r2SCAN gives the (14-50) facet of Y3ScO6 (R-3, #148) (terminated by O over Y3O5) a surface energy of 1.64 J/m².